hydroxylated α-Al2O3(0001) slab bearing 15.3 bridging OH per square nanometer of surface, band of the antisymmetric Mo-F stretch of F bonded to Mo (mixed with the bend of OH bonded to two Al; the higher in wavenumber of 2 such; one mode per cell) at the reacting site after the step O-H* + MoF6 → O-MoF5* + HF, 1.4 nm² cell
functional: PBEsol
remark: the product may have lower forms
mean length of the stretching bonds: 1.880 Å

wurtzite gallium(III) nitride in P6_3mc, No. 186, Ti atom occupying a Ga lattice site, charge 0, spin 1/2, about Cs symmetry, nucleus: Ga with 4 N at 1.94 to 1.96 Å, 3.16 Å from the atom with the most spin, mean of 2 alike
functional: HSE06
remark: the isotropic part lacks core polarization
principal ⁶⁹Ga hyperfine value (smallest in size): 60.5 MHz
principal ⁶⁹Ga hyperfine value (middle in size): 61.1 MHz
principal ⁶⁹Ga hyperfine value (largest in size): 66.7 MHz

exchange reaction HF + [MoF6(OH)]⁻ ⇌ H2O + [MoF7]⁻ in aq. solution
functional: LC-ωPBE-D3(BJ)/SMD//B3LYP-D4 with no outer waters
remark: not checked against measurements, and ωB97M-V/SMD's mean absolute error on binding constants is 8.1 log units
log10 of the equilibrium constant at 25 °C: 1.4

the aqueous oxidation of the Ge-Si bond of Ge(SiH3)(OH)2-SiH3 (a cluster model of SiGe) by HO2⁻, no further explicit waters, etchant at 1 mol/L, multistep oxidation
functional: ωB97M-V/SMD//B3LYP-D4
remark: this method missed its lab check; no saddle was found, so a constrained structure stands in for it; with so few waters the separated reactants lie too high, so the etchant seems too reactive
Gibbs energy of the second transition state relative to the separated reactants (Ge-Si breaks, 25 °C): -32.0 kJ/mol

clean TiN(100), reaction Hf(MeCp)2Me(OMe) → Hf(MeCp)2(OMe)* + Me* (Hf(MeCp)2Me(OMe) = methoxo(methyl)bis(methylcyclopentadienyl)hafnium), 1.16 nm² cell, gas at 10 Pa
functional: transition-state theory on optB88-vdW//r2SCAN+rVV10
remark: r2SCAN+rVV10 missed its lab check on sticking probabilities; a higher saddle may lie on the way; crowded by its periodic images; the product can fall back, so it assumes a further step that takes 1 s
log10 of the net rate per site in s⁻¹, ignoring competing reactions (150 °C): 0.7
log10 of the net rate per site in s⁻¹, ignoring competing reactions (250 °C): -2.7
log10 of the net rate per site in s⁻¹, ignoring competing reactions (350 °C): -5.0
log10 of the net rate per site in s⁻¹, ignoring competing reactions (450 °C): -6.6

adsorbate-free Mo (110) facet, surface Mo atom (bonded to H and 10 Mo; level with the adsorbate-free surface's top heavy atom; one of 2 alike) beside the adsorbed product of the step BH3 → BH2* + H*, coverage 0.89 per nm²
functional: r2SCAN on r2SCAN+rVV10 geometries
remark: the product may have lower forms
Bader charge of Mo (ground state): 0.08 e
Bader charge of Mo (with the core hole, counting its charge): -0.36 e

Ge-substituted beta-Ga2O3 (C2/m, Ga-site fraction 1.67%, dopant concentration 6.3×10²⁰ cm⁻³), periodic array of neutral dopants, site beside 4 O, at the undoped r2SCAN lattice, site symmetry m, no spin-orbit coupling
functional: r²SCAN
remark: the same calculation in HSE06 missed its lab check; another form is close in energy, and other methods may prefer it
Fermi level above the valence band edge: 3.747 eV
rise of the absorption edge: 0.790 eV
optical effective mass of the electrons: 0.391 m_e
unscreened plasma energy: 1.50 eV

reaction GeHF2(g) + e⁻ → GeHF⁺(g) + F⁻(g) + e⁻
functional: ωB97M-V//ωB97X-D3(BJ)
remark: not checked against measurements
thermochemical threshold energy at 0 K: 10.16 eV

Pt(110)/w-AlN(0001)/Pt(110) capacitor in short circuit, 8 cation planes thick, fcc Pt strained to fit the film, abrupt single-domain model
functional: LDA on r2SCAN+rVV10 geometries
remark: the same calculation in HSE06 missed its lab check; an electrode reconstructed
electron barrier (interface that the polarization points away from): 3.15 eV
electron barrier (interface that the polarization points toward): 2.99 eV
hole barrier (interface that the polarization points away from): 1.17 eV
hole barrier (interface that the polarization points toward): 1.33 eV

the aqueous cleavage of the Si-H bond of SiH(SiH3)2-H (a cluster model of silicon) by OH⁻, 2 further explicit waters, etchant at 1 mol/L, associative path
functional: PBE0-D3(BJ)/SMD//B3LYP-D4
remark: this method missed its lab check
Gibbs energy of the reactant complex relative to the separated reactants (25 °C): 31.9 kJ/mol
Gibbs energy of the first transition state relative to the separated reactants (Si-O forms, 25 °C): 41.4 kJ/mol
Gibbs energy of the first intermediate relative to the separated reactants (adduct, 25 °C): 26.0 kJ/mol
Gibbs energy of the second intermediate relative to the separated reactants (with the bond broken and a new group on the center, 25 °C): 43.0 kJ/mol
Gibbs energy of the product complex relative to the separated reactants (25 °C): -53.6 kJ/mol

the gas-phase reaction SiCl3(OtBu) → SiCl3 + OtBu
functional: r2SCAN-D4//PBE0-D3(BJ)
remark: not checked against measurements
bond dissociation enthalpy at 298 K: 459.4 kJ/mol

amorphous In-Ga oxide (In:Ga = 2:1), O atom (bonded to 3 In at 2.08 to 2.12 Å), defect-free, quenched sample 1
functional: LAK on r2SCAN geometries
remark: such values missed their lab check; a learned potential made the glass
quadrupole coupling C_Q of ¹⁷O: 4.19 MHz

transition state of the gas-phase abstraction Ru(C2H5)Cp(CO)2 + CH3 → Ru(C2H4)Cp(CO)2 + CH4, doublet path
functional: ωB97X-D3(BJ)
magnitude of the imaginary frequency: 1661 cm-1
total Hirshfeld charge on the first reactant's atoms: 0.04 e
net spin population on the first reactant's atoms: 0.47

reaction 5 Al(CH3CH(CH2)CH3)3(g) + TiCpCl3(g) → Al3Ti(s) + AlCp(g) + AlCl3(g) + 15 CH3C(CH2)CH3(g) + 15/2 H2(g)
functional: ωB97M(2) with measured sublimation enthalpies and rev-vdW-DF2's formation energy of the solid
remark: the same calculation in ωB97M-V missed its lab check
reaction enthalpy at 298 K: 10.63 eV

SiMe2(NMe2)2 adsorbed on bare α-quartz SiO2(0001), closed by siloxane bridges, coverage 0.70 per nm², intact
functional: HSE06-D3//r2SCAN+rVV10
remark: not checked against measurements
adsorption energy (negative if bound): -0.59 eV

a-SiO2 between two Ru(0001) contacts (1.1 extra O/nm²), O atom (bonded to 2 Si at 1.61 to 1.62 Å with an angle of 146°; 2.5 Å from the defect's centre; 3.5 Å into the amorphous SiO2 from the electrode's outer plane) at F on O's site (2.4 Å into the amorphous SiO2 from the electrode's outer plane) in a stack
functional: LAK ΔSCF on r2SCAN geometries
remark: atoms' shifts narrowly missed their lab check; one small model of the interface; the shift's zero is unsure by a few tenths of an eV
core-level O 1s binding-energy shift (relative to the mean line 3 to 5.5 Å from the metal in the amorphous SiO2 without the defect): 0.56 eV

MoO(NH)(OH)Cl2 adsorbed on Mo/N-terminated β-Mo2N(001)
functional: rev-vdW-DF2
shortest bond from adsorbate Mo to surface Mo: 2.75 Å
shortest bond from adsorbate Cl to surface Mo: 2.42 Å
shortest bond from adsorbate N to surface Mo: 1.95 Å
shortest bond from adsorbate O to surface Mo: 1.98 Å
longest Mo-Cl bond length within the adsorbate: 2.65 Å
Mo-N bond length within the adsorbate: 1.94 Å

bare W(110), ordered monolayer of the amine C4H11N (R-NH2 → RNH2*, R = butyl), 4.72 molecules per nm², 1 per cell
functional: r2SCAN+rVV10 on rev-vdW-DF2 geometries
remark: not checked against measurements
reaction energy per molecule (from the uncoated surface and the gas, negative if favourable): -1.41 eV
work function of the uncoated surface: 5.02 eV

gaseous Sc(NH2), name: amidoscandium
functional: ωB97M-V without VV10//ωB97X-D3(BJ)
remark: not checked against measurements
mean static electronic polarizability: 17.1 Å³

polar orthorhombic (Pca21) ZrO2 with Sc on 6.25% of the cation sites and F on 3.12% of the anion sites, stress-free, one quasi-random Zr30Sc2O62F2 cell, uniform polarization reversal with oxygen crossing the cation planes, through Pbcm
functional: r²SCAN
remark: the same calculation in r2SCAN+rVV10 missed its lab check; real films switch at far lower fields
intrinsic coercive field from the path's steepest slope (forward): 14.1 MV/cm
intrinsic coercive field from the path's steepest slope (backward): 14.1 MV/cm

gaseous POF, name: fluorooxophosphorus
functional: ωB97M-V without VV10//ωB97X-D3(BJ)
remark: not checked against measurements
mean static electronic polarizability: 3.88 Å³

H interstitial in amorphous In-Ga-Zn-O (In:Ga:Zn = 2:1:3), charge -1, as a hydroxyl whose O is bonded to Zn at 1.93 Å, Zn at 2.08 Å, Zn at 2.14 Å, with the next O 1.81 Å from H
functional: r²SCAN
remark: a learned potential made the glass; this method's wavenumbers just missed their lab check
harmonic O-H stretch wavenumber: 3495 cm-1
O-H bond length: 0.976 Å
Bader charge of H: 0.59 e

gas-phase dissociative ionization e⁻ + Si(OH)(OMe)3 → Si(OMe)3⁺ + OH + 2 e⁻
functional: r2SCAN-D4//ωB97X-D3(BJ)
remark: not checked against measurements
thermochemical threshold energy at 0 K: 11.84 eV

fluorite-type Ga2Pt
functional: RPBE
remark: not checked against measurements
ballistic conductance per area (across the (001) plane): 0.916 ×10¹⁵ S/m²
ballistic conductance per area (across the (110) plane): 0.873 ×10¹⁵ S/m²
ballistic conductance per area (across the (111) plane): 0.913 ×10¹⁵ S/m²
ballistic conductance per area (mean over all planes): 0.898 ×10¹⁵ S/m²

w-aluminium nitride, C atom occupying a N lattice site complexed with a Li atom occupying an Al lattice site, in its lowest form at each charge
functional: DD-r2SCAN
remark: not checked against measurements
relaxation volume (charge -2, Fermi level at the valence band top): 7.7 Å³
relaxation volume (charge -2, Fermi level at the conduction band bottom): -6.3 Å³
slope of the formation energy with tensile biaxial strain in the (001) plane (charge -2, Fermi level at the valence band top): -452 meV/%
slope of the formation energy with tensile strain under uniaxial stress along [100] (charge -2, Fermi level at the valence band top): -161 meV/%

an isolated pair of neutral Ni and In atoms, lowest electronic state found, spin-unrestricted
functional: scalar-relativistic r2SCAN
expectation value of S² (2.2 Å apart): 0.78

clean (001) surface of C54-TiSi2, reaction [C2H3O2]* + Hf(NMe2)4 → NMe2* + [C2H3O2]Hf(NMe2)3* (Hf(NMe2)4 = tetrakis(dimethylamido)hafnium) at a full inhibitor layer of acetic acid (bound by AcOH → C2H3O2* + H*; 3.2 per nm²), 1.57 nm² cell
functional: rev-vdW-DF2//r2SCAN+rVV10
remark: not checked against measurements; from a constrained structure, not a true saddle; the slab has a lower form
transition-state energy (relative to the separated reactants): -0.15 eV
activation barrier (from the adsorbed state): 0.75 eV

gaseous PbS, name: lead monosulfide
functional: binary-encounter-Bethe (BEB) theory on Hartree-Fock orbitals with an ωB97M-V threshold
remark: not checked against measurements; too low, as an outer core shell is left out
total electron-impact ionization cross section at 10 eV: 0.665 Å²
total electron-impact ionization cross section at 12 eV: 2.15 Å²
total electron-impact ionization cross section at 15 eV: 3.98 Å²
total electron-impact ionization cross section at 20 eV: 6.20 Å²
total electron-impact ionization cross section at 30 eV: 8.43 Å²
total electron-impact ionization cross section at 50 eV: 9.34 Å²

*CH3CCH2N(CH3)CH3 → *CH3CCHN(CH3)CH3 + *H on the Al/Ni-terminated NiAl(110) facet
functional: harmonic transition-state theory on r2SCAN+rVV10//rev-vdW-DF2
remark: the same calculation in rev-vdW-DF2 missed its lab check on barriers
log10 of the forward rate constant in s⁻¹ (200 °C): 10.0
log10 of the forward rate constant in s⁻¹ (300 °C): 10.6
log10 of the forward rate constant in s⁻¹ (400 °C): 11.0
log10 of the backward rate constant in s⁻¹ (300 °C, per site at unit coverages): 5.9

aqueous [La(C2O4)(H2O)7]⁺, capped square antiprismatic, singlet, ligand bound by 2 carboxyl O; ligand, in any protonation state: oxalate
functional: B3LYP-D4/C-PCM with no outer waters
O-H bond length of the most positive H: 0.970 Å
zero-point energy: 496.4 kJ/mol
coordination number of La: 9

polar o-Hf0.5Zr0.5O2 with 6.25% of the cations replaced by Al and 1.56% of the O sites left vacant as compensation, (111) film at 0% biaxial strain, one quasi-random Hf15Zr15Al2O63 cell, uniform polarization reversal with oxygen crossing the cation planes, through Pbcm
functional: HSE06 on r2SCAN+rVV10 geometries
remark: not checked against measurements
switching barrier: 172.4 meV per formula unit

gas-phase reaction CoCl2 + H2 → CoHCl + HCl
functional: transition-state theory on ωB97M-V//PBE0-D3(BJ)
remark: not checked against measurements; the saddle lies below the separated products; oxidative addition wasn't searched
log10 of the rate per molecule in s⁻¹ under 100 Pa of the co-reactant (200 °C): -9.0
log10 of the rate per molecule in s⁻¹ under 100 Pa of the co-reactant (300 °C): -6.5
log10 of the rate per molecule in s⁻¹ under 100 Pa of the co-reactant (400 °C): -4.7